Simulation summary

With linear response in r2SCAN, we obtain for Ir3 Si2 (P3̄m1) an electron-phonon coupling constant λ (r2SCAN) of 0.17.
With linear response in r2SCAN, we obtain for Nb6 Pd1 Pt1 (Pm3̄) an electron-phonon coupling constant λ (r2SCAN) of 1.14.
Calculations on Ir1 Si1 Zr1 (Pnma) with linear response in r2SCAN yield an electron-phonon coupling constant λ (r2SCAN) of 0.69.
With linear response in r2SCAN, we obtain for Ti2AsTe2 (R-3m) an electron-phonon coupling constant λ (r2SCAN) of 0.32.
Calculations on C2 N1 Ti3 (Immm) with linear response in r2SCAN yield an electron-phonon coupling constant λ (r2SCAN) of 0.38.